First-principles data

We ran PBEsol on Au_Rh in Ti2Fe2RhPtAl2 [P-4m2, tetragonal] (1 in 4) and found that its lattice constant a is 4.218 angstrom, its lattice constant c is 5.993 angstrom, its average nearest-neighbor distance at the 8-coordinate dopant site is 2.627 angstrom and its per-atom volume change ΔV/V0 is 1.478 %.
When a 2D sheet of VSe2H is calculated with r2SCAN, the lattice constant a is 3.253 angstrom and the thickness d from the bottommost to the topmost atom is 3.353 angstrom.
When Co_Pd (site 2 of 4) in Pd9AgSn2 [P4/mmm, tetragonal] (1 in 18) is calculated with r2SCAN, the lattice constant a is 3.981 angstrom, the lattice constant c is 11.94 angstrom, the average nearest-neighbor distance at the 12-coordinate dopant site is 2.810 angstrom and the per-atom volume change ΔV/V0 is -0.481 %.
When Co substituting for Pd in BaLaPd2Ga2 [P-3m1] (1 in 8) is calculated with r2SCAN, the lattice constant a is 4.440 angstrom, the lattice constant c is 8.671 angstrom, the average nearest-neighbor distance at the 3-coordinate dopant site is 2.428 angstrom and the per-atom volume change ΔV/V0 is -1.442 %.